Calculated properties

HISS predicts that Ge incorporated on the Ni sublattice (Ge(Ni)) in delta-Al3Ni2 in No. 164 (1 in 12) has an electronic DOS in a window of about ±0.4 eV centered on the Fermi energy of 0.157 states/eV per atom.
HSE06 predicts that a neutral Pd vacancy (site 2 of 2) in ZrPd6Zn in P4/mmm (32-atom cell) has an electronic DOS in a window of about ±0.4 eV centered on the Fermi energy of 0.330 states/eV per atom.
PBEsol predicts that the neutral C vacancy (V(C)) in C2GaGeZr4 in No. 187 (32-atom cell) has an electronic DOS in a window of about ±0.4 eV centered on the Fermi energy of 0.427 states/eV per atom.
SOGGA predicts that Ag5Pd7 in No. 25 has an electronic DOS in a window of about ±0.4 eV centered on the Fermi energy of 0.879 states/eV per atom.
HSE06 predicts that Zr incorporated on the Y sublattice (Zr(Y)) (next to 12 Si) in RhSi3Y2 in No. 194 (1 in 8) has an electronic DOS in a window of about ±0.4 eV centered on the Fermi energy of 0.234 states/eV per atom.
PBEsol predicts that Ag2CuMg4 in No. 166 has an electronic DOS in a window of about ±0.4 eV centered on the Fermi energy of 0.329 states/eV per atom.
r2SCAN predicts that Tl incorporated on the Ga sublattice (Tl(Ga)) (4-fold site) in Ga3Rh4Sr2Zn in No. 21 (1 in 9) has an electronic DOS in a window of about ±0.4 eV centered on the Fermi energy of 0.348 states/eV per atom.
PBEsol predicts that La3P2S4Y3 in No. 8 has an electronic DOS in a window of about ±0.4 eV centered on the Fermi energy of 0.399 states/eV per atom and an E_mix (ref. Y3PS2 and La3PS2, both C2/m) of 16.36 meV/atom.
r2SCAN gives Cr incorporated on the vanadium sublattice (Cr(V)) (next to 12 V and 2 Zn) in V8Zn in No. 139 (1 in 24) an electronic DOS in a window of about ±0.4 eV centered on the Fermi energy of 1.183 states/eV per atom.
PBEsol predicts that Sn incorporated on the Ga sublattice (Sn(Ga)) in GaIr2Y5 in No. 69 (1 in 4) has an electronic DOS in a window of about ±0.4 eV centered on the Fermi energy of 0.929 states/eV per atom.
HSE06 gives Bi2CSc4 in No. 139 an electronic DOS in a window of about ±0.4 eV centered on the Fermi energy of 0.616 states/eV per atom.
LDA predicts that Ta2TiPt2Se10 in P1 has an electronic DOS in a window of about ±0.4 eV centered on the Fermi energy of 0.366 states/eV per atom.
r2SCAN+rVV10 predicts that SrTaNiAs2 in F222 has an electronic DOS in a window of about ±0.4 eV centered on the Fermi energy of 0.649 states/eV per atom.
vdW-DF3-opt1 gives AsBiLa4Se2 in No. 10 an electronic DOS in a window of about ±0.4 eV centered on the Fermi energy of 0.440 states/eV per atom.
HSE06 predicts that Pb incorporated on the In sublattice (Pb(In)) (16-fold site) in Al7In6 in No. 166 (1 in 24) (remark: doubtful) has an electronic DOS in a window of about ±0.4 eV centered on the Fermi energy of 0.376 states/eV per atom.
PBEsol gives Cd3PbSSeTe2 in No. 69 an electronic DOS in a window of about ±0.4 eV centered on the Fermi energy of 0.227 states/eV per atom.
rVV10 predicts that Tl incorporated on the Ga sublattice (Tl(Ga)) in GaMg6Zn in No. 139 (1 in 5) (remark: doubtful) has an electronic DOS in a window of about ±0.4 eV centered on the Fermi energy of 0.376 states/eV per atom.
r2SCAN gives Si incorporated on the B sublattice (Si(B)) (next to 3 As and 1 P) in AsB3In3P5 in No. 156 (1 in 9) an electronic DOS in a window of about ±0.4 eV centered on the Fermi energy of 0.093 states/eV per atom.
PBEsol predicts that a neutral Ni-on-P antisite (Ni(P)) (5-fold site) in Ca2Ni3P4 in No. 115 (36-atom cell) has an electronic DOS in a window of about ±0.4 eV centered on the Fermi energy of 0.540 states/eV per atom.
r2SCAN predicts that CuHf5Zn4 in No. 123 has an electronic DOS in a window of about ±0.4 eV centered on the Fermi energy of 0.623 states/eV per atom.
optPBE-vdW gives a neutral Ag-on-In antisite (Ag(In)) in AgIn2Sr in No. 63 (32-atom cell) an electronic DOS in a window of about ±0.4 eV centered on the Fermi energy of 0.429 states/eV per atom.
r2SCAN gives Hg incorporated on the Cu sublattice (Hg(Cu)) in Cu2SnTe3 in No. 44 (1 in 10) an electronic DOS in a window of about ±0.4 eV centered on the Fermi energy of 0.291 states/eV per atom.
r2SCAN predicts that Ag incorporated on the Pt sublattice (Ag(Pt)) (4-fold site) in Ge4Pt3RuSr2 in No. 115 (1 in 9) has an electronic DOS in a window of about ±0.4 eV centered on the Fermi energy of 0.424 states/eV per atom.
PBEsol predicts that AuNi4Tb in No. 216 has an electronic DOS in a window of about ±0.4 eV centered on the Fermi energy of 1.956 states/eV per atom, a spin polarization near EF of -59.83 % and a largest atomic spin magnetic moment of 6.032 Bohr magnetons.